Computed values

compound & space group & theory & remark & energy of mixing from MgHgZn2Se4 and MgHgZn2Te4 in the I-42m structure [meV/atom] \\
\hline
MgHgZn2Te2Se2 & C2, No. 5 & WC & doubtful: it includes the strain energy of another functional's geometry & 8.308 \\